LDA gives SnMn2S6 (P-3m1) (on the lattice of TiMn2S6) a net moment of 0.64 μB/atom.
LDA predicts that trigonal MnLaSbO<sub>6</sub> (P312) (-2% (10-10) biaxial strain) has a net moment of 0.33 μB/atom.
r2SCAN predicts that Co4GeSi (P4/mmm) (on the lattice of Pt4GeSi) has a net moment of 0.94 μB/atom.
PBEsol gives Fe2CoPtNi2 (P4mm) (-2.4% biaxial strain in the (110) plane) a net moment of 1.42 μB/atom.
MS1 predicts that tetragonal Pb<sub>2</sub>Mn (I4/mcm) (+3% [110]/[001] shear strain) has a net moment of 0.00 μB/atom.
rVV10 gives 1T-CrSe<sub>2</sub> a net moment of 0.74 μB/atom.
WC predicts that NiSiO3 (R-3) (-0.75% uniaxial strain along [0001]) has a net moment of 0.40 μB/atom.
LDA gives Fe5Ni (P4/mmm) (remark: not the ground state) a net moment of 2.06 μB/atom.
HSE06 gives orthorhombic SnNi<sub>5</sub> (Cmmm) a net moment of 0.63 μB/atom.
TASK predicts that tetragonal FeRh<sub>2</sub>Sb (I4/mmm) has a net moment of 0.95 μB/atom. In the lab, FeRh2Sb (phase not stated) shows a saturation moment per atom of 0.7 μB (77 K, in 7 kOe).
r2SCAN gives A15 AlV<sub>3</sub> (uniaxial strain ∥ [110]: +1.5%, transverse dimensions constant) a net moment of 0.43 μB/atom.
LDA predicts that rhombohedral Cu<sub>3</sub>Zr<sub>2</sub>Si (R-3m) (in the unit cell of Zr<sub>2</sub>Rh<sub>3</sub>Si) (remark: doubtful: a missing or small moment may come from starting with too little spin, or none) has a net moment of 0.00 μB/atom.